DFT results

1. monoclinic Cl2Ni2O8SrTe3 (space group P2_1/c): r²SCAN+U+rVV10 monolayer EA 3.23 eV, out-of-plane distance between a layer's outermost nuclei 7.30 Å, interlayer d-spacing of the bulk 9.11 Å, closest interlayer contact distance 3.48 Å
2. ScPaTe4 (space group C2/m): r²SCAN+rVV10 monolayer EA 4.82 eV, out-of-plane distance between a layer's outermost nuclei 3.50 Å, lattice strain on going from bulk to free-standing monolayer 0.2 %, interlayer d-spacing of the bulk 6.75 Å, closest interlayer contact distance 4.03 Å
3. monoclinic CrS3Sn (space group P2_1/m): r²SCAN+rVV10 monolayer EA 5.47 eV, out-of-plane distance between a layer's outermost nuclei 5.93 Å, interlayer d-spacing of the bulk 8.72 Å, closest interlayer contact distance 3.68 Å
4. triclinic calcium metaborate tetrahydrate (Ca[B(OH)4]2) (space group P-1): r²SCAN+rVV10 monolayer EA 1.45 eV, out-of-plane distance between a layer's outermost nuclei 6.25 Å, interlayer d-spacing of the bulk 6.10 Å, closest interlayer contact distance 1.70 Å
5. orthorhombic MoO6TeZn (space group P2_12_12): r²SCAN+rVV10 monolayer EA 4.77 eV, out-of-plane distance between a layer's outermost nuclei 7.55 Å, interlayer d-spacing of the bulk 8.81 Å, closest interlayer contact distance 2.84 Å
6. Ge3As2Te6 (space group R-3m): r²SCAN+rVV10 monolayer EA 4.27 eV, out-of-plane distance between a layer's outermost nuclei 17.21 Å, lattice strain on going from bulk to free-standing monolayer -0.3 %, interlayer d-spacing of the bulk 20.18 Å, closest interlayer contact distance 3.84 Å
7. AgAuI2Cl2 (space group C2/c): r²SCAN+rVV10 monolayer EA 5.37 eV, out-of-plane distance between a layer's outermost nuclei 3.54 Å, interlayer d-spacing of the bulk 6.03 Å, closest interlayer contact distance 3.65 Å
8. monoclinic AsAuSe (space group P2_1/c): r²SCAN+rVV10 monolayer EA 3.89 eV, out-of-plane distance between a layer's outermost nuclei 1.72 Å, interlayer d-spacing of the bulk 4.09 Å, closest interlayer contact distance 3.40 Å